DFT results

We ran r2SCAN on VPtO4 (space group I41md) and found that its bulk modulus is 262 GPa. When MgMn(CO3)2 (space group R-3) is calculated with r²SCAN+U, the bulk modulus is 115 GPa. When Sc3Ge4 (space group Cmcm) is calculated with PBEsol, the bulk modulus is 92 GPa. When In7Te10 (space group R32) is calculated with r²SCAN+rVV10, the bulk modulus is 20 GPa. We ran r2SCAN on Co2CuGe2 (space group Pnma) and found that its bulk modulus is 144 GPa. We ran r2SCAN on Cr3WV2 (space group Cmmm) and found that its bulk modulus is 133 GPa. We ran PBEsol on WHfLi2O6 (space group R3) and found that its bulk modulus is 122 GPa. When Be2MgN2 (space group P-3m1) is calculated with r2SCAN, the bulk modulus is 198 GPa.